Computed values

At the r2SCAN shifted to the HSE06 gap level, CuPtPS2 (Cmc21) shows a refractive index at long wavelengths of 3.88, an electronic permittivity of 15.1, a refractive index at 589 nm of 4.17, a birefringence at long wavelengths of 0.008, a birefringence at 589 nm of 0.809 and an onset of direct absorption at 1 per μm of 1.28 eV.
At the r2SCAN+U level, trigonal Al2 La3 Ni1 O9 (No. 164) shows an interband ε2 (3 eV) of 0.23 and an interband ε2 (5 eV) of 1.5.
According to r2SCAN, hexagonal B2 Co3 Sm1 (No. 191) has a unscreened plasma energy of free electrons of 3.09 eV, a least unscreened plasma energy over polarisations of 2.16 eV, a lowest plasmon of 13.59 eV, a sunlight absorbed by an opaque piece of 44 %, a daylight through a 10 nm film of 23 % and a width of hyperbolic range of 0.00 eV.
According to r2SCAN+U, rhombohedral Ba3 Fe1 O4 (No. 167) has a mean Bader basin volume (Ba) of 23.8 Å³, a mean Bader basin volume (Fe) of 15.3 Å³ and a mean Bader basin volume (O) of 16.0 Å³.
According to r2SCAN+rVV10, orthorhombic Nb3 S6 Se2 W1 (No. 44) has a volume of 20 Å³/atom.
At the r2SCAN level, tetragonal Co1 Cu1 Sb1 (No. 129) shows a site moments (Co) of 1.54 μB and a site moments (Sb) of -0.04 μB.
At the r2SCAN level, tetragonal Mg4 Sn2 Sr1 (No. 136) shows a nearest neighbours (Mg–Sn) of 2.94 Å and a nearest neighbours (Sr–Sn) of 3.55 Å.
At the r2SCAN level, iridium-193 Mössbauer spectra of tetragonal Ca1 Ir1 Nb1 (No. 129) shows an isomer shift against Ir metal (Ir) of 2.80 mm/s.
According to r2SCAN, monoclinic Au8 Ti1 Zn2 (No. 12) has a sizes of spin moments (with spin-orbit coupling, Ti) of 0.30 μB.
According to r2SCAN+rVV10, CuSbSe2 (Pm) has a quadrupole coupling size (Sb) of 272 MHz and a highest NQR line (Sb) of 80.8 MHz.
According to r2SCAN shifted to the HSE06 gap, monoclinic As1 Ca1 F5 (No. 14) has an onset of direct absorption at 1 per μm of 6.79 eV, a calculated onset above band gap of 0.11 eV, an onset of direct absorption at 10 per μm of 6.90 eV, a direct absorption at 589 nm of 0.00 per μm and an efficiency of an ideal solar cell 0.5 μm thick by direct absorption of 0.0 %.
According to r2SCAN, monoclinic Al3 Dy2 Si2 (No. 12) has an elastic constant (C44) of 93.9 GPa, an elastic constant (C55) of 71.2 GPa, an elastic constant (C66) of 71.5 GPa, an elastic constant (C15) of 4.8 GPa, an elastic constant (C25) of 3.3 GPa and an elastic constant (C35) of 3.3 GPa.
At the r2SCAN+rVV10 level, C4H16Br3CeO4 (P-1) shows an elastic constant (C44) of 6.7 GPa, an elastic constant (C55) of 7.2 GPa, an elastic constant (C66) of 7.1 GPa, an elastic constant (C14) of 1.5 GPa, an elastic constant (C15) of -4.2 GPa and an elastic constant (C16) of 1.7 GPa.
According to r2SCAN+rVV10, TlAgCu2Br4 (I222) has a distance to the next valence band of 0.60 eV.
At the r2SCAN level, cubic Lu3 Os4 Si13 (No. 223) shows a states at the Fermi level per eV per atom of its element (Lu 5d) of 0.27, a states at the Fermi level per eV per atom of its element (Lu 4f) of 0.003, a states at the Fermi level per eV per atom of its element (Os 5d) of 0.28 and a states at the Fermi level per eV per atom of its element (Si 3p) of 0.19.
According to r2SCAN, tetragonal Al1 Au3 Ba2 Ge4 (No. 115) has an interband ε2 (3 eV) of 14 and an interband ε2 (5 eV) of 6.4.
According to r2SCAN+rVV10, LaHoPdTe3 (P21/m) has a permittivity at 633 nm (ε1) of 17 and a permittivity at 633 nm (ε2) of 7.2.
At the r2SCAN level, tetragonal Co1 In1 La2 Y1 (No. 123) shows a field gradient Vzz (Co) of -10.7 ×10²¹ V/m², a field gradient's asymmetry (Co) of 0.00, a quadrupole coupling size (Co) of 108 MHz, a highest NQR line (Co) of 23.2 MHz, a field gradient Vzz (In) of -0.98 ×10²¹ V/m² and a field gradient's asymmetry (In) of 0.00.
At the HSE06 level, monoclinic As4 Cu2 Hf2 Pd2 Ti1 (No. 6) shows a sizes of the largest moments within atomic spheres (Ti) of 0.68 μB.
At the r2SCAN level, orthorhombic Ni1 Ti2 Zr1 (No. 63) shows a quadrupole coupling size (Ti) of 20.8 MHz, a highest NQR line (Ti) of 4.31 MHz, a field gradient Vzz (Ni) of 3.32 ×10²¹ V/m², a field gradient's asymmetry (Ni) of 0.11, a quadrupole coupling size (Ni) of 13.0 MHz and a highest NQR line (Ni) of 6.52 MHz.
According to r2SCAN, orthorhombic Fe3 Pt3 V2 (No. 47) has a net magnetic moment of 0.5 μB/atom.
At the r2SCAN level, the 193Ir Mössbauer spectrum of La2NiIr2 (Immm) shows an isomer shift against Ir metal (Ir) of 1.85 mm/s.
At the r2SCAN level, orthorhombic Cu2 Hf2 Sn1 (No. 65) shows a mean interband ε2 from 800 to 2500 nm of 29.
At the r2SCAN+rVV10 level, triclinic C$_{10}$H$_{17}$AuCuN$_{6}$O (No. 2) shows an electrons per atom (filled shells, Cu 3d) of 9.3, a band centre from the valence band top (filled shells, Cu 3d) of -2.13 eV, an electrons per atom (filled shells, Au 5d) of 9.1, a band centre from the valence band top (filled shells, Au 5d) of -6.93 eV, an electrons per atom (filled shells, C 2p) of 2.9 and a band centre from the valence band top (filled shells, C 2p) of -5.56 eV.
At the r2SCAN level, tetragonal As2 La1 O8 Y1 (No. 82) shows a bulk over shear modulus of 2.42, a longitudinal sound speed of 6.37 km/s, a transverse sound speed of 3.29 km/s, a mean sound speed of 3.68 km/s, a Debye temperature of 473 K and a minimum lattice thermal conductivity of 1.3 W/(m K).
At the r2SCAN level, tetragonal Ag1 Mg1 Sn2 Sr1 (No. 119) shows a mean Bader basin volume (Sr) of 21.3 Å³, a mean Bader basin volume (Mg) of 7.7 Å³, a mean Bader basin volume (Ag) of 26.9 Å³ and a mean Bader basin volume (Sn) of 38.4 Å³.
According to r2SCAN, hexagonal Ge4 Mn6 Sc1 Sn2 (No. 191) has a shear modulus of 77.3 GPa, a Young's modulus of 187 GPa, a Poisson ratio of 0.21, a density of 7.50 g/cm³, a hydrostatic bulk modulus of 107 GPa and a universal anisotropy index of 0.03.
According to r2SCAN, trigonal F6 Ga1 Hg1 Tl1 (No. 149) has an energy above hull of 36 meV/atom, a cohesive energy of 3.44 eV/atom, a density of 6.09 g/cm³ and a formation energy with spin-orbit coupling of -2.229 eV/atom.
According to r2SCAN+U, SrZnMn(PO4)2 (P-1) has an energy above hull of 14 meV/atom and a density of 4.16 g/cm³.
At the r2SCAN level, Mg2AgZnGa (P21/m) shows a width of hyperbolic range of 0.00 eV and a mean interband ε2 from 800 to 2500 nm of 58.
According to r2SCAN, Ca2NiZn (Amm2) has a plasma frequency of 4.31 eV, a rms Fermi velocity of 5.55 ×10⁵ m/s, a resistivity times mean free path of 15.5 ×10⁻¹⁶ Ω m², a lowest plasma frequency of 3.27 eV, a highest plasma frequency of 5.48 eV and a resistivity times mean free path along best axis of 10.3 ×10⁻¹⁶ Ω m².
According to r2SCAN, hexagonal Mg7 Ru1 Y3 (No. 194) has an absorption of a small sphere in water (400 to 700 nm) of 20 μm²/μm³ and an absorption of a small sphere in water (700 to 1350 nm) of 3.7 μm²/μm³.